| Crystal | Symmetry | System | Functional | Remark | Result |
|---|---|---|---|---|---|
| tetragonal Ti2WIn | P4/mmm | Vac_W^{×}, relative to the pure elements, supercell of 32 atoms | PBEsol | - | defect formation enthalpy ΔHf 2.3 eV |
| orthorhombic Ag3BiSe4 | Pmn2_1 | Cl_Se (site 1 of 3), 1 of 16 replaced | HSE06 | - | DOS near EF (about ±0.4 eV) 0.300 states/eV per atom |
| CaHfSiO5 | C2/c | Lu substituting for Ca, 16.7% Lu | r2SCAN | - | calculated widest gap in the density of states around EF 5.452 eV; calculated energy gap between occupied and unoccupied states 0.000 eV |
| MgPt2Ga | P63/mmc | neutral C interstitial, 32-atom cell | HSE06 | - | DOS near EF (about ±0.4 eV) 0.243 states/eV per atom |
| triclinic SrPd2Bi2 | P-1 | Sr_Bi^{×} (4-fold site), relative to the pure elements, supercell of 30 atoms | optB88-vdW | doubtful: it includes the strain energy of another functional's geometry | defect formation enthalpy ΔHf -0.5 eV |
| trigonal V6Pb2O | P-3m1 | - | PBEsol | - | formation energy from the elements -0.3 eV/atom |
| HfRhNiZn | I-4m2 | Zr substituting for Hf, 1 in 8 | r2SCAN | - | cell length a 4.062 Å; c lattice constant 7.002 Å; average distance from the dopant site to its 12 nearest neighbors 2.755 Å; volumetric strain based on volume per atom 0.219 % |
| PtZn7 | Fm-3m | Au substituting for Pt, 1 in 4 | HSE12 | - | DOS near EF (about ±0.4 eV) 0.220 states/eV per atom |